Calculated properties

formula  symmetry  case  functional  result
rhombohedral GeSi₉  R3m  -  rev-vdW-DF2  computed Eg (direct) 1.465 eV
orthorhombic SiGe  Pmma  uniaxial strain ε = +2.4% along [001]  PBE  maximum distance from Ge to its first-shell neighbors 2.477 angstrom; mean ε_trans -0.581 %
Nb2AsP  Pc  +1.5% uniaxial strain along [010]  CHGNet 0.3.0+D3(BJ) (machine-learned potential)  V/N 16 Å³/atom
GaAlPSb  P3m1  -  PBEsol  lattice parameter along the a axis 4.082 angstrom; lattice parameter c 6.766 angstrom; D_calc 4.242 g/cc; ⟨dNN⟩ 2.447 angstrom
rhombohedral AlScGeO  R3̄m  -  r2SCAN  ΔHf -1.6 eV atom⁻¹
tetragonal Ga₃P₂As  I4̄m2  constrained to the In₃P₂As lattice  MACE-MPA-0 (machine-learned potential)  K0 18 GPa
cubic OsMoTa₂  Fm3̄m  +3% equibiaxial strain in (001)  TPSS  density of states N(E) averaged over approximately EF ± 0.2 eV 0.288 states/eV per atom; average Fermi velocity 4.672 10⁵ m/s
In3GaTe3Se  Immm  -  PET-OMAD-S (machine-learned potential)  ΔHf -0.3 eV atom⁻¹
orthorhombic Ti₃CN₂  Cmmm  -  r2SCAN  lattice parameter along the a axis 4.264 angstrom; unit-cell edge length b 12.81 angstrom; lattice parameter c 4.270 angstrom; D_calc 5.228 g/cc; ⟨dNN⟩ 2.127 angstrom
H₂FeO₂  -  two-dimensional structure  r2SCAN  magnetic moment 0.8 μ_B/atom
tetragonal Ti₄CN  I4̄m2  uniaxial strain ε = +1% along [100]  PBEsol  density of states N(E) averaged over approximately EF ± 0.2 eV 0.534 states/eV per atom; energy relative to the unstrained structure 1.313 meV per atom; stress along the uniaxial loading direction (positive for tension) 3.583 GPa
monoclinic CuAg₃Co₂  P2/m  -  LDA  density of states N(E) averaged over approximately EF ± 0.2 eV 0.902 states/eV per atom; spin polarization near the Fermi level -68.18 %; highest spin moment of any atom 1.751 μB